crystal, method, remark, log10 of the forward rate constant in s⁻¹ at 200 °C, log10 of the forward rate constant in s⁻¹ at 300 °C, log10 of the forward rate constant in s⁻¹ at 400 °C
decomposition of adsorbed BH2N(C(CH3)(NCH3))(CH3) to adsorbed BHN(C(CH3)(NCH3))(CH3) and adsorbed H over Cu(111), harmonic transition-state theory on rev-vdW-DF2, "this method missed its lab check on barriers; a lower, chelated state may have been missed", 6.6, 7.8, 8.6
conversion of adsorbed Hf(NH)Br4 to adsorbed Hf(HBr)NBr3 on the Hf/N-terminated HfN(100) surface, harmonic transition-state theory on rev-vdW-DF2, this method missed its lab check on barriers; no saddle was found on the path, -9.1, -5.0, -2.1